Calculated properties

Within HISS, an N vacancy near the interface of Si3N4 on the polar faces of Al0.25Ga0.75N (1.2 Å into the amorphous Si3N4 from interface 1, the metal face, (0001), of Al0.25Ga0.75N against Si3N4, total charge +2, reaction: H in the N vacancy → the vacancy + H on a nearby anion) (remark: one path at one site in one model; a higher saddle may be missing; more than one step, with one saddle converged; the products have a lower arrangement; not checked against measurements) is found to have an E_a,rev of 2.42 eV.
Within r²SCAN+rVV10, the reaction Mg(C5H5)2(g) + H* → MgC5H5* + C5H6(g) (exchange with a surface group; the molecule's C atom bonds to the surface group's H atom, and the rest of the molecule stays on the surface) at a surface Ga atom on H-terminated Al0.25Ga0.75N(0001) (H on three top atoms in four, 1.04 nm² cell) (remark: crowded by its periodic images; one random arrangement of the alloy; other bonds change too) is found to have a transition-state Bader charge of the reacting Ga atom of 0.80 e, a transition-state Bader charge of the reacting H atom of 0.05 e and a transition-state Bader charge of the reacting Mg atom of 1.65 e.
One H2O molecule in OSG (SiCOH) with a Si-CH2-Si to Si-O-Si ratio of 1:3 (Si32C16O48H32 cell) (at one cell's bottleneck, in a ring of 7 Si and 7 O atoms, centred 2.32 Å from the nearest atom of the undisturbed glass, closest contact H to O 1.78 Å) was studied in r²SCAN+rVV10 (remark: not checked against measurements; the glass is a bond-switching model), where its permeation activation energy E_P (maximum along the most favorable pathway through the glass, measured from the free gas) equals -0.14 eV, its activation energy for diffusion, from the most stable site to the top of the easiest path through the glass equals 0.46 eV and its zero-point energy correction to the permeation barrier equals 0.11 eV.
substitutional hydrogen on an oxygen site, H_O, in amorphous indium gallium zinc oxide (In:Ga:Zn = 2:1:1) (mean over sites) was studied in HSE06 (relaxed in HSE06) (remark: a learned potential made the glass; not checked against measurements; the RPA puts such levels lower in energy; some of its traps are shallow in r2SCAN, and may ionise in a larger cell), where its (+/-) level's depth below the conduction band minimum equals -0.81 eV and its E_C − ε(+1/-1) after any downhill hop in each charge state equals -0.93 eV.